First-principles data

Ti5Sn [Cmmm], 119Sn Mössbauer spectrum
functional: DFT (r2SCAN)
Sn isomer shift relative to CaSnO3 or SnO2: 1.54 mm/s
quadrupole splitting ΔEQ of Sn: -0.25 mm/s
tin electric field gradient (Vzz): 3.04 ×10²¹ V/m²
asymmetry parameter of the electric field gradient at Sn: 0.02

KIn2Sn2Cl7 [Imm2], 119Sn Mössbauer spectrum
functional: r2SCAN+rVV10
Sn isomer shift relative to CaSnO3 or SnO2: 3.82 mm/s
quadrupole splitting ΔEQ of Sn: 0.96 mm/s
tin electric field gradient (Vzz): -11.0 ×10²¹ V/m²
asymmetry parameter of the electric field gradient at Sn: 0.53

Ti8MnSn2 [Immm], 119Sn Mössbauer spectrum
functional: DFT (r2SCAN)
Sn isomer shift relative to CaSnO3 or SnO2: 1.50 mm/s
quadrupole splitting ΔEQ of Sn: -0.40 mm/s
tin electric field gradient (Vzz): 4.31 ×10²¹ V/m²
asymmetry parameter of the electric field gradient at Sn: 0.82

Ca5Sn [Cmmm], 119Sn Mössbauer spectrum
functional: DFT (r2SCAN)
Sn isomer shift relative to CaSnO3 or SnO2: 1.82 mm/s
quadrupole splitting ΔEQ of Sn: 0.45 mm/s
tin electric field gradient (Vzz): -5.45 ×10²¹ V/m²
asymmetry parameter of the electric field gradient at Sn: 0.08

Ag3In2Sn [Cmcm], 119Sn Mössbauer spectrum
functional: DFT (r2SCAN)
Sn isomer shift relative to CaSnO3 or SnO2: 2.39 mm/s
quadrupole splitting ΔEQ of Sn: 0.90 mm/s
tin electric field gradient (Vzz): -10.1 ×10²¹ V/m²
asymmetry parameter of the electric field gradient at Sn: 0.68

CsLi3Sn4Br12 [Im-3], 119Sn Mössbauer spectrum
functional: r2SCAN+rVV10
Sn isomer shift relative to CaSnO3 or SnO2: 4.21 mm/s
quadrupole splitting ΔEQ of Sn: -0.05 mm/s
tin electric field gradient (Vzz): 0.61 ×10²¹ V/m²
asymmetry parameter of the electric field gradient at Sn: 0.00

MgAgInSn [Cm], 119Sn Mössbauer spectrum
functional: DFT (r2SCAN)
Sn isomer shift relative to CaSnO3 or SnO2: 2.09 mm/s
quadrupole splitting ΔEQ of Sn: -0.65 mm/s
tin electric field gradient (Vzz): 7.33 ×10²¹ V/m²
asymmetry parameter of the electric field gradient at Sn: 0.62

Au2Sn [Pnma], 119Sn Mössbauer spectrum
functional: DFT (r2SCAN)
Sn isomer shift relative to CaSnO3 or SnO2: 2.50 mm/s
quadrupole splitting ΔEQ of Sn: 0.46 mm/s
tin electric field gradient (Vzz): -5.53 ×10²¹ V/m²
asymmetry parameter of the electric field gradient at Sn: 0.02